Computed values

[DD-PBE0 on HSE06 geometries] hafnium oxide (HfO2) (space group No. 29), C_O–N_O center, q = 0, S = 1/2, 4-fold and 4-fold coordinated O sites with mean Hf–O distances of 2.18 and 2.18 Å, approximate C1 symmetry (remark: the electron may be partly the host's own): total spin population on the C atoms = 0.54 electrons, total spin population on the Hf atoms = 0.16 electrons, total spin population on the N atoms = 0.16 electrons, total spin population on the O atoms = 0.14 electrons
[HSE06] 4H-silicon carbide, complex formed by a substitutional fluorine impurity at the carbon site and a substitutional vanadium impurity at the silicon site, polytype: 4H, defect charge: -1, total spin: 3/2, Si site: hexagonal, C site: quasi-cubic, approx. defect point group: Cs: total spin population on the C atoms = 0.20 electrons, total spin population on the F atoms = 0.07 electrons, total spin population on the Si atoms = 0.49 electrons, total spin population on the V atoms = 2.24 electrons
[r²SCAN on HSE06 geometries] cubic diamond (carbon), Sb_C defect, S = 1/2 center, net charge 0, symmetry ~C3v (remark: the cell is far too small for this state): total spin population on the C atoms = 0.96 electrons, total spin population on the Sb atoms = 0.04 electrons